Calculated properties

Task: estimate the ωB97M-V/SMD//B3LYP-D4 result for the wet-etch intermediate for aqueous cleavage of the Si-N bond in Si(OH)$_{3}$-NHSiH$_{3}$, a cluster representing silicon nitride, by HF (4 further explicit waters, etchant at 1 mol/L, associative path; at this point: adduct).
Answer: Si-N Wiberg bond order (bond to the leaving group) 0.41, intrinsic atomic orbital charge on the central Si 1.90 e, intrinsic atomic orbital charge on the leaving N -0.95 e and Si-F Wiberg bond order (new bond) 0.52

Task: estimate the LAK on r2SCAN geometries result for GaAlAs$_{2}$ in the P-4m2 structure with 6.25% Te occupancy of the As sublattice (1.4×10²¹ cm⁻³) (ordered alloy, periodic dopants in charge state q = 0, undoped lattice parameters from r2SCAN, w/o SOC) (remark: not checked against measurements).
Answer: energy of the conduction valley at Γ relative to the band edge (undoped host) 0.142 eV, energy of the conduction valley at 0.94 of the way from Γ to M relative to the band edge (undoped host) 0.247 eV and change on doping in the energy of the conduction valley at 0.94 of the way from Γ to M relative to the band edge -0.029 eV

Task: estimate the r2SCAN result for a Zn atom (bonded to 5 O; to 4 O without the defect; 2.94 Å from the defect) at interstitial H (charge +1; as a hydroxyl; nearest metals Zn at 2.4 Å, In at 2.7 Å, In at 2.8 Å, Zn at 2.9 Å and Ga at 3.2 Å) in amorphous 1:4:1 indium-gallium-zinc oxide (remark: not checked against measurements; a learned potential made the glass; without the cell's charged background, about 0.2 eV higher per unit of positive charge; with the core hole its sign may differ).
Answer: initial-state Zn 1s binding-energy shift (relative to its element's mean in the defect-free film) 0.44 eV and initial-state Zn 1s binding-energy shift (relative to the same atom without the defect) 0.20 eV

Q: What does harmonic transition-state theory on RPBE//rev-vdW-DF2 give for the reaction Ir(MeCp)(cod)* + O* → Ir(cyclo[C(CH2)CHCHCHCH])(cod)* + OH* on Ir(100) (cod: 1,5-cyclooctadiene) (remark: an adsorbate's ring lies on the surface, and has nearly left its metal)?
A: The log10 of the backward rate constant in s⁻¹ (300 °C, per site at unit coverages) is -7.6.

Task: estimate the HSE06 result for V_C near the polar-face nitrided SiO$_{2}$–4H-SiC interface (1.3 Å into the 4H-SiC from interface 1, the Si face, (0001), of 4H-SiC against nitrided SiO2, at a site bonded to 4 Si, Fermi level at the VBM of 4H-SiC, against graphite) (remark: one site in one model; the defect moves or rebonds away from this site; not checked against measurements).
Answer: formation energy (charge +2) 0.61 eV and formation energy (charge +1) 2.22 eV

Q: What does LDA give for an α-In$_{2}$Se$_{3}$-type monolayer of AlInS$_{2}$Se with S-Al-Se-In-S stacking from the bottom (relaxed from a polar seed structure with metal-anion tetrahedra below and octahedra above) (remark: not checked against measurements; another form is lower than the polar one)?
A: The lattice constant is 3.744 Å, the thickness between its outer atomic planes is 6.22 Å, the height of the middle anion above the metals' mean is 0.266 Å, the out-of-plane 2D polarization (positive upward) is -15.20 pC/m and the electrostatic potential step (vacuum above minus below) is -1.717 V.

Task: estimate the PBEsol on HSE06 geometries result for the $\mathrm{W_{Ti}}$ defect in rutile titanium dioxide [P4$_{2}$/mnm, no. 136] (charge 0, spin 1, about Cs symmetry, nucleus: Ti with 6 O at 1.99 to 2.06 Å, with the most spin).
Answer: net spin on the atom (in its Voronoi cell) 0.407 electrons

Task: estimate the r2SCAN ΔSCF result for an In atom (with a share of the trapped electrons; neighbours O at 2.08, 2.10, 2.13 and 2.30 Å; nearest metal In at 2.94 Å; 3.59 Å from the defect) at interstitial H (charge -1; as a hydroxyl; nearest metals Zn at 2.3 Å, Zn at 2.4 Å, In at 2.5 Å, Zn at 2.7 Å and Ga at 2.8 Å) in amorphous In-Ga-Zn oxide (In:Ga:Zn = 5:1:3) (remark: not checked against measurements; a learned potential made the glass; the structure isn't a minimum in HSE06; it may ionize in a larger cell; metals trap two of the electrons, and in HSE06 such forms are almost never as stable as charge +1; includes a lasting rearrangement of the glass; without the cell's charged background, about 0.2 eV higher per unit of positive charge).
Answer: core-level In 3d binding-energy shift (relative to its element's mean in the defect-free film) -0.83 eV

Task: estimate the HSE06 result for the $\mathrm{In_{Nb}}$ defect in B-niobium(V) oxide.
Answer: displacement of the In atom from the lattice site (charge 0) 0.11 Å

Q: What does PBEsol give for the $\mathrm{In_{Ca}}$–$\mathrm{V_{Ca}}$ complex in calcium fluoride [Fm$\bar{3}$m, no. 225] (in the energetically most favorable arrangement on its migration route) (remark: not checked against measurements)?
A: The relaxation volume (charge -1, Fermi level at the valence band top) is 6.0 Å³ and the relaxation volume (charge -1, Fermi level at the conduction band bottom) is -4.8 Å³.

Task: estimate the r2SCAN molecular dynamics result for the As recoil in aluminum arsenide [F$\bar{4}$3m, no. 216] (primary knock-on atom with 4 bonds to Al, given 18.8 eV of kinetic energy along [0.32 -0.48 1], 26° from head-on with a bonded neighbor, aimed 1.1 Å wide of the Al atom 2.2 Å ahead, one 144-atom simulation at 0 K).
Answer: distance of the struck atom from its site (at 6.19 fs) 0.43 Å, distance of the struck atom from its site (at 7.87 fs) 0.54 Å, distance of the struck atom from its site (at 13.22 fs) 0.87 Å, distance of the struck atom from its site (at 19.52 fs) 1.19 Å, distance of the struck atom from its site (at 26.78 fs) 1.50 Å and distance of the struck atom from its site (at 41 fs) 2.01 Å

Task: estimate the HSE06 on r2SCAN geometries result for an In atom (bonded to 6 O; 3.31 Å from the defect) at interstitial H (charge -1; as a hydroxyl; nearest metals Ga at 2.3 Å, Ga at 2.5 Å, In at 2.5 Å, Ga at 2.9 Å and In at 3.0 Å) in indium gallium oxide (amorphous, 1 In per 2 Ga) (remark: such values missed their lab check, which had only other elements; a learned potential made the glass; metals trap two of the electrons, and in HSE06 such forms are almost never as stable as charge +1; includes a lasting rearrangement of the glass).
Answer: quadrupole coupling C_Q of ¹¹⁵In -175 MHz